Calculated properties

4H-SiC (space group P63mc), Zn on Si's site, 4H polytype, hexagonal (h) Si site, neutral, 2 unpaired electrons; r2SCAN + T-matrix (remark: not checked against measurements; leaves out scattering by the defect's spin or reorientation; rough, as its electronic state depends on the k-points); frequency of resonant phonon scattering 4.9 THz